Computed values

PET-OMat-S (machine-learned potential) run on Co4Ni [Immm], +2.4% biaxial strain in the (100) plane (remark: without LO-TO splitting) finished: highest-frequency Γ mode without LO–TO splitting = 220 1/cm
DFT-PBEsol run on Cu1 In1 S3 Sn1 [P2_1/m, monoclinic] (remark: without LO-TO splitting) finished: highest-frequency Γ mode without LO–TO splitting = 278 1/cm